Calculated properties

aluminum monophosphide (AlP) in F-43m, cubic, tensile loading in the [100] direction, uniaxial stress state
functional: DFT-r2SCAN
distance between the Al-P neighbours that the load stretches most (at 0% tensile strain): 2.370 Å
distance between the Al-P neighbours that the load stretches most (at 1% tensile strain): 2.373 Å
distance between the Al-P neighbours that the load stretches most (at 2.5% tensile strain): 2.378 Å
distance between the Al-P neighbours that the load stretches most (at 5% tensile strain): 2.387 Å
distance between the Al-P neighbours that the load stretches most (at 7.5% tensile strain): 2.398 Å
distance between the Al-P neighbours that the load stretches most (at 10% tensile strain): 2.410 Å